We ran PBE on Nb2VN3 (Cm) (+1% axial strain in the [001] direction) and found that its lattice parameter a is 7.523 angstrom, its lattice parameter b is 2.899 angstrom, its lattice parameter c is 5.801 angstrom, its crystallographic density Dx is 7.502 g/cc, its mean nearest-neighbor separation is 2.161 angstrom and its minimum distance from V to its nearest neighbors is 2.151 angstrom.